Simulation summary

[GGA-PBE] BaSrTe2 in P4/mmm: maximum zone-centre vibrational frequency of the computational cell = 112.1 cm^-1, ΔE_mix vs. Fm3̄m BaTe and Fm3̄m SrTe = 20.20 meV/atom
[GGA-PBEsol] Na4TiSnO6 in C2: maximum zone-centre vibrational frequency of the computational cell = 603.0 cm^-1, ΔE_mix vs. C2/c Na₂TiO₃ and C2/c Na₂SnO₃ = 23.36 meV/atom